r2SCAN+rVV10 run on a single Ti adatom on Ag(111) under 1.5% of biaxial compression finished: minimum adatom–Ag distance in the ground-state adsorption geometry = 2.73 angstrom, adsorption height at the most stable site, measured from the clean surface's topmost atom = 2.10 angstrom, Bader charge at the lowest-energy site = 0.83 e, adatom local spin magnetic moment, magnitude, by Hirshfeld analysis at the energetically most favorable site = 2.46 μB, energy in the hcp hollow less that in the fcc hollow = -0.003 eV